Simulation summary

Fe5Ga (C2/m) by optB88-vdW → mean density of states in a window of roughly ±0.2 eV centred on EF 0.623 states/eV per atom, near-EF spin polarization 3.05 %, largest local magnetic moment (spin contribution) 2.291 Bohr magnetons
SrZrP2O8 (C2/m) by PBEsol → G_VRH 39.77 GPa, polycrystalline Young's modulus (Hill) 98.68 GPa, Poisson's ratio from the Hill-averaged bulk and shear moduli 0.241, polycrystalline longitudinal sound velocity 5.640 km/s, aggregate shear-wave velocity VS 3.296 km/s
MgGaAlO4 (Imma), on the lattice of MgInAlO4 by MACE-MPA-0 (machine-learned potential) → lowest q = 0 optical phonon frequency ν_opt (minus sign if imaginary) 125.6 cm^-1
Rb3ScAl2Sb3H3 (R3) by PBEsol → enthalpy of formation -0.36 eV/atom
Ni3FeAl4 (P4/mmm) by HSE06 → theoretical electronic band gap 0.00 eV
Sc3Ir2Ga (P4/mmm) by HSE06 (remark: doubtful) → mean density of states in a window of roughly ±0.2 eV centred on EF 0.191 states/eV per atom
InGa5Sb4As2 (P1) by PET-OMat-S (machine-learned potential) → atomic volume 28.8 Å3/atom
YZrO2 (P4/mmm) by r2SCAN+D3(BJ) → atomic volume 12.7 Å3/atom
InSnSb (F-43m), on the lattice of InSnBi by PBEsol+D3(BJ) → lowest q = 0 optical phonon frequency ν_opt (minus sign if imaginary) 67.91 cm^-1
VW3CN3 (Pmm2) by LDA → enthalpy of formation -0.79 eV/atom
Bi2STeSe (P2/m) by r2SCAN+rVV10 → enthalpy of formation -0.41 eV/atom
LiZnP (P63mc) by r2SCAN → electron effective mass 0.23 mₑ
Ti3MgN2 (P63/mmc) by HSE06 → atomic volume 12.7 Å3/atom
Zr2VMo (Fm-3m) by BEEF-vdW (remark: not the ground state; without LO-TO splitting) → top zone-centre optical mode 216 cm^-1
Ti2MoRu9 (P-3m1) by PBEsol → lowest q = 0 optical phonon frequency ν_opt (minus sign if imaginary) 93.95 cm^-1
Mg2ZnO3 (Cc), -1.2% biaxial strain in the (001) plane by PET-OMat-S (machine-learned potential) → atomic volume 12.1 Å3/atom